Sc2Fe3Al (10-11) (P6_3/mmc, hexagonal) by r²SCAN => surface energy 1.96 J/m²
Cu4ZnGa2GeS8 (110) (P-42m, tetragonal) by r²SCAN+rVV10 (remark: may be polar) => surface energy 0.77 J/m²
8H-SiC (0001) by r²SCAN+rVV10 (remark: may be polar) => surface energy 4.47 J/m²; vs experiment: SiC (hexagonal, P63mc): mean surface energy 3 J/m²
ZnTiN2 (110) (Cm, monoclinic) by r²SCAN+rVV10 (remark: may be polar) => surface energy 1.55 J/m²